DFT results

Formula & Space group & System & Theory & Result \\
\hline
PtSbTe & P213 & (100) surface & r²SCAN+rVV10 & surface energy 0.60 J m-2 \\
HfCuRbS$_3$ & Cmcm & - & DFT (r2SCAN) & formation energy per atom -1.48 eV per atom \\
(210)-oriented ScPr$_2$Si$_2$ surface & P4/mbm & - & DFT (r2SCAN) & surface energy 1.28 J m-2 \\
Rb$_4$SeBr$_2$ & I4$_1$/amd & - & r²SCAN+rVV10 & volume per atom 41.4 Å³ per atom \\